{"compound": "aurous chloride", "space_group": "I4₁/amd, No. 141", "method": "DFT-r2SCAN", "calculated band gap [eV]": 2.17}
{"compound": "Sr₇LaAs₆", "space_group": "R3, No. 146", "method": "DFT-PBE", "calculated band gap [eV]": 0.00}